At the GGA-PBEsol level, the (001) surface of ZrTi2N3 [Immm] (9.3 Å film) shows a work function φ of 3.26 eV. According to PBE+rVV10L, SrPd2As2 (100) [I4/mmm] (6.7 Å film) has a work function φ of 3.97 eV. According to GGA-PBE, a (001) thin film of MgAg2 (about 10 Å thick ({0001} on the underlying hexagonal axes), with Hg for the outermost Ag) (remark: doubtful: the cells may differ in a second way, such as a distortion that only some of them made, so their differences needn't come from the stated change) has a work function φ of 4.02 eV. At the r2SCAN+rVV10 level, the (001) surface of MoRuNi [C2/m] (12.0 Å film) shows a work function φ of 4.92 eV. At the GGA-PBE level, a (110) film of MgZnO2 (about 8 Å thick ({100} on the underlying cubic axes), with Hg for the outermost Zn) shows a work function φ of 3.40 eV. According to LDA, AlCu (110) [P4/mmm] (11.8 Å film) has a work function φ of 4.67 eV. According to GGA-PBE, a (110) thin film of IrV (about 8 Å thick) has a work function φ of 4.79 eV. According to r²SCAN, a neutral vacant Ta site (Va(Ta)) in a sheet of TaMoS4 (36-atom cell) has a work function φ of 6.12 eV. According to GGA-PBE, Zr3NbC4 (11-20) [R-3m] (8.2 Å film) has a work function φ of 3.43 eV. According to r²SCAN, HfTi3 (0001) [P63/mmc] (7.0 Å film) has a work function φ of 4.42 eV. At the GGA-PBEsol level, Al2CS (11-20) [R-3m] (8.0 Å film) shows a work function φ of 4.81 eV. According to PBE+D4, Ag2Cu2Al (110) [I4mm] (8.4 Å film) has a work function φ of 4.57 eV. At the GGA-PBE level, LuTiN2 (110) [P4/mmm] (8.9 Å film) shows a work function φ of 2.20 eV. At the GGA-PBEsol level, NbWGe2Si2 (010) [Amm2] (7.0 Å film) shows a work function φ of 4.38 eV. According to LDA, the (100) surface of RhO2 [P42/mnm] (8.9 Å film) has a work function φ of 6.74 eV. According to GGA-PBE, TiCoNiSi6 (100) [I4mm] (7.3 Å film) has a work function φ of 4.66 eV. Experiment gives Ti (P63/mmc) a work function of 4.33 eV (approximate). At the GGA-PBEsol level, fcc Ti (001) (8.2 Å film) shows a work function φ of 4.15 eV. At the r²SCAN level, PtHg2GaPb2 (11-20) [R-3m] (4.7 Å film) shows a work function φ of 3.90 eV. According to LDA, Mn3Sn (0001) [P63/mmc] (4.2 Å film) has a work function φ of 4.44 eV. According to GGA-PBEsol, CsCl-type MgSc (110) (7.6 Å film) has a work function φ of 3.88 eV. At the RPBE level, L12 Pd3Sn (111) [Pm-3m] (9.3 Å film) shows a work function φ of 4.56 eV. Experiment gives Ge (cubic, Fd-3m) a work function of 4.8 eV (300 K). At the WC level, Ge (0001) [P63/mmc] (5.0 Å film) shows a work function φ of 4.18 eV. According to GGA-PBEsol, B2 CoFe (110) [Pm-3m] (5.9 Å film) has a work function φ of 5.02 eV. At the GGA-PBE level, the (110) surface of TaVRu2 [P4/mmm] (6.2 Å film) shows a work function φ of 4.66 eV.